KO₂ (space group Immm) by DFT-r2SCAN (remark: the magnetic order is undecided) → maximum atomic magnetic moment μ_max 0.32 μB, saturation magnetisation μ_0M_s 0.23 T, ferromagnetic stabilization energy relative to the lowest competing magnetic order 3 meV per magnetic atom
Lu2Ge2O7 (space group P41212), interstitial Cu by r2SCAN, against HSE06's band edges → defect donor level below the conduction band edge 1.40 eV, depth of the deepest CTL from the closest band edge 2.27 eV, acceptor transition level relative to the valence band maximum 4.24 eV
BiAs₃O₆ (space group P2₁2₁2) by a learned potential, on a structure that the potential relaxed and DFT didn't → MLIP-relaxed volume (no DFT relaxation) 15.77 A^3/atom, energy of formation ΔE_f from a machine-learned interatomic potential at the geometry optimized with that potential rather than DFT -1.286 eV atom⁻¹, MLIP energy above competing phases (MLIP-relaxed structure, no DFT relaxation) 77 meV per atom
MgPd₂Ga (space group I4/mmm) by DFT-r2SCAN → mass density 8.55 g/cm^3, E_hull (compound itself excluded from the hull) -5 meV per atom, E_coh per atom 3.89 eV atom⁻¹, DOS at E_F 0.36 per eV per atom